Computed values

## Sc3ZrCu2 in P4/mmm, -2.4% biaxial strain in the (001) plane
PET-OMat-S (machine-learned potential) results
cell volume per atom: 18.9 A^3/atom

## CaGeO3 perovskite in Pnma
DFT (PBEsol) results
lowest q = 0 optical phonon frequency ν_opt (minus sign if imaginary): 141.5 cm⁻¹
ε_∞ (isotropic average): 4.556
directionally averaged long-wavelength refractive index: 2.135

## ZnCdAs2O7 in Cc
r2SCAN meta-GGA results
remark: doubtful: the cell and its end members may not have kept one structure
enthalpy of mixing ΔH_mix from the C2/c end members Zn2As2O7 and Cd2As2O7: 9.701 meV atom⁻¹

## V6WO12 in R-3
DFT-LDA results
near-Fermi-level density of states (DOS, window half-width ≈ 0.4 eV): 0.624 states/eV per atom
spin polarization P close to the Fermi level: 87.20 %
maximum spin magnetic moment on a single atom: 1.805 μ_B

## RuRh4Ga5 in P4/mmm, cell parameters taken from RuRh4Al5
DFT (PBEsol) results
near-Fermi-level density of states (DOS, window half-width ≈ 0.2 eV): 0.270 states/eV per atom

## CdO in R3m, +2% uniaxial deformation along [0001]
DFT (PBEsol) results
lowest q = 0 optical phonon frequency ν_opt (minus sign if imaginary): 43.16 cm⁻¹

## TaNiCuAl in F-43m
WC results
cell volume per atom: 13.4 A^3/atom

## TiO2 in I4/m, cell parameters taken from GeO2
r2SCAN meta-GGA results
average nearest-neighbor distance: 1.834 angstrom
mean distance between the titanium site and the 6 closest atoms: 1.929 angstrom